Calculated properties

At the r2SCAN on HSE06 geometries level, a defect pair of Mg substituting for Al and Mg substituting for Al in θ-alumina (space group C2/m) (charge +1, spin 3/2, on the Al site with 4 O at a mean 1.77 Å and the Al site with 6 O at a mean 1.93 Å, about C1 symmetry, nucleus: O with 3 Al at 1.78 to 1.96 Å, 4.84 Å from the atom with the most spin) shows a ¹⁷O nuclear quadrupole coupling e²Qq/h of -1.09 MHz and a ∫(ρ↑ − ρ↓) dV over the atom's Voronoi cell of 0.234 electrons.
According to PBE0-D3(BJ)//ωB97X-D3(BJ), the pre-reaction complex of the gas-phase insertion RuCl₂(CO)₃ + SiF₂ → Ru(SiClF₂)Cl(CO)₃ (multiplicity = 1) (remark: not checked against measurements) has a relative enthalpy ΔH at 298 K (isolated reactants taken as zero) of -87.1 kJ mol⁻¹.
At the r²SCAN level, Ca substituting for Ga in cubic GaAl₃P₄ (space group P4̄3m) (ordered alloy) shows a QTAIM charge of the Ca atom with the defect in the -1 charge state of 1.42 e.
According to rev-vdW-DF2, Ge/AlN(101̄0) (single adatom, bare surface) (remark: the same calculation in r2SCAN+rVV10 missed its lab check on barriers; assumes that the spin changes freely along the path) has a ΔE_hop, easy direction of 0.193 eV and an activation energy for surface diffusion by hopping, second-lowest-barrier direction of 1.568 eV.
According to DD-RSH-CAM, Bi substituting for Al in monoclinic Al₇BN₈ (space group Cm) (atomically ordered alloy, substitution at the 4b Wyckoff site, 4 neighbouring N atoms, average site–N distance 1.88 Å) has a shortest Bi–N separation, defect charge +2 of 2.03 Å, a magnitude of the Bi displacement from its lattice site for defect charge +2 of 0.03 Å, a shortest Bi–N separation, defect charge +1 of 2.09 Å, a magnitude of the Bi displacement from its lattice site for defect charge +1 of 0.13 Å, a shortest Bi–N separation, defect charge 0 of 2.11 Å and a magnitude of the Bi displacement from its lattice site for defect charge 0 of 0.17 Å.
At the optB88-vdW//rev-vdW-DF2 level, MoOCl₃* + Si* → MoOCl₂* + SiCl* over Mo(110) at an Si precoverage of 10.7 per nm² (1.12 nm² surface supercell) (remark: the same calculation in rev-vdW-DF2 missed its lab check on clean surfaces' barriers; the surface itself rearranges) shows a coverage-induced shift of the transition-state energy from its clean-surface value, both relative to the gas phase of 2.40 eV.
According to r²SCAN, Fe substituting for La in hexagonal lanthanum oxide (space group P3̄m1) (total magnetization (μB): 4 for q = -1, 3 for q = -2) (remark: it has rearranged away from the named sites; one vibration describes it poorly; such values missed their lab check) has a Huang–Rhys S of the final charge state -1 after a vertical transition at the geometry of charge state -2 of 38, a 1D effective phonon energy ħΩ, charge -1, -1/-2 CCD of 39 meV and a 1D effective phonon energy ħΩ, charge -2, -1/-2 CCD of 19 meV.
According to rev-vdW-DF2, the reaction Ni(tmeda)Cl* → Ni(tmeda)* + Cl* on Si-terminated NiSi2(111) (tmeda: tetramethylethylenediamine) (remark: this method missed its lab check) has an activation energy (E_a) relative to the adsorbed reactant state of 0.26 eV.
According to ωB97M-V//ωB97X-D3(BJ), the gas-phase dissociation SeCl(NHtBu)⁺ → Se(NHtBu) + Cl⁺ (remark: not checked against measurements; the ion is at best metastable) has an E_diss at 0 K of 7.43 eV.
At the rev-vdW-DF2//r2SCAN+rVV10 level, the reaction 1/2 F2(g) → F(surface) on clean Rh(100) surface after uptake of 13.9 F atoms/nm² (surface unit cell of 1.15 nm²) (remark: r2SCAN+rVV10 missed its lab check) shows a mean energy of reaction for building up this coverage from zero of -2.48 eV and a mean ΔE_rxn from 10.5 nm⁻² up to this coverage of -2.01 eV.
At the transition-state theory on r2SCAN+rVV10 level, a lone Al adatom at a square-microfaceted A step on Re(0001) (remark: this method missed its lab check on barriers) shows a terrace site-to-site jump frequency per path at 25 °C of 1.5e+10 s⁻¹, a terrace site-to-site jump frequency per path at 100 °C of 4.5e+10 s⁻¹ and a terrace site-to-site jump frequency per path at 250 °C of 1.5e+11 s⁻¹.
At the HSE06-D3(BJ)//r2SCAN+rVV10 with a CCSD(T) cluster correction level, the etch step (*N)2Si(OH)2 + H2O(g) → (*N)Si(OH)3 + *NH (H2O breaking the Si-N back bond, with a neighbouring group of the surface as the proton's relay; once the site has reacted with 1 H2O) on (101̄0) face of beta-Si₃N₄ carrying 4.5 NH₂ and 4.5 NH groups per square nanometer (1.32 nm² supercell) (remark: not checked against measurements) shows an energy change on adsorption of the intact reactant (negative if bound) of -0.60 eV and an E(product) − E(separated reactants) of -0.20 eV.